compound & system & method & remark & 250 °C desorption rate constant of the gaseous product, as log10(k/s⁻¹) & log10 of the probability of reaction per gas-surface collision at 250 °C \\
\hline
methylated amorphous SiO2 (a model of SiOCH), with 2.8 Si-CH3 and 1.4 OH per nm² & reaction O-H* + RuCpEt(CO)2 → O-RuEt(CO)2* + CpH (RuCpEt(CO)2 = dicarbonyl(cyclopentadienyl)(ethyl)ruthenium) at a full inhibitor layer of (dimethylamino)trimethylsilane (bound by SiMe3(NMe2) + H* → SiC3H9* + C2H7N; 0.7 per nm²), 1.45 nm² cell, gas at 10 Pa & transition-state theory on r2SCAN+rVV10 & not checked against measurements; one patch of a glass that a learned potential made; the slab may have a lower form; with estimated vibrations & 9.4 & -16.2 \\